DFT results

Formula, Symmetry, Case, Theory, Remark, Result
dried amorphous SiO2 surface exposing strained Si sites (free OH density 1.4 nm⁻²), -, "reaction Si3H8 → SiH(SiH3)2* + H* (opening one of the surface's Si-O bonds), lateral cell area: 1.45 nm²", r2SCAN+rVV10, one patch of a glass that a learned potential made; the slab has a lower form, "r(Si–O) for the bond formed, product structure 1.67 Å; r(H–Si) for the bond formed, product structure 1.45 Å"
low-density amorphous InGaZnO4 (5.24 g/cm³), -, "O atom (bonded to 2 In, 1 Ga and 1 Zn at 1.93 to 2.33 Å), non-defective cell, melt-quench realization 7", HSE06 on r2SCAN geometries, "such values missed their lab check; a learned potential made the glass; the sign means little, as η is near 1", C_Q(¹⁷O) -2.53 MHz
Ni5Al3, Cmmm, "randomly placed Al atoms on Ni sites, 6.2 per 100 lattice sites, or 10% of the Ni sites", GGA-PBEsol, -, "root-mean-square displacement of atoms from their ideal lattice positions 0.12 Å; largest principal strain against the perfect crystal at equal volume (in any cell, uncertain by up to 2 points) 1.4 %"
"MoSi2(110) surface step MoOCl3(a) → MoCl3(a) + O(a) (tetragonal phase, Mo/Si-terminated)", -, -, r2SCAN+rVV10//rev-vdW-DF2, this method puts whole depositions too far uphill, energy of reaction with all species adsorbed separately 0.01 eV